First-principles data

Compound, System, Theory, Remark, Minimum pseudocubic lattice parameter [angstrom], Intermediate edge length of the pseudocubic cell [angstrom], Long-axis lattice parameter of the pseudocubic cell [angstrom]
"antipolar orthorhombic HfO2 (Pbca) with Sr substituting 6.25% of cation sites and 3.12% compensating O-site vacancies, dopants ordered plane by plane into adjacent cation planes perpendicular to the polar phase's c axis", "Hf30Sr2O62 supercell, zero stress", r2SCAN+rVV10, not checked against measurements, 5.012, 5.099, 5.237
tetragonal P42/nmc Hf0.5Zr0.5O2 with Ta substituting 12.5% of the cation sites and N substituting 6.25% of the anion sites, "σ = 0, single SQS configuration, Hf14Zr14Ta4O60N4", HSE06, "not checked against measurements; the tetragonal cell is distorted, and is tetragonal only on average", 5.065, 5.069, 5.221